compound & symmetry & case & method & formation energy [eV] \\
\hline
scandium indium oxide ScIn₃O₆ & R3 & neutral Sc-on-In antisite (site 2 of 3), 30-site supercell, all Δμ = 0 relative to the elemental phases & DFT-PBE & -5.0 \\